First-principles data

β-Si3N4(0001) with 6.0 NH2 and 6.0 NH per nm², C atom (in a molecule with no bond to the surface; bonded to 2 O and C) of intact adsorbed tBuCOOH, coverage 0.67 per nm²
functional: r2SCAN+rVV10
shortest bond length C-O: 1.22 Å
longest bond length C-O: 1.32 Å
bond length C-C: 1.53 Å
height above the adsorbate-free surface's top heavy atom: 2.5 Å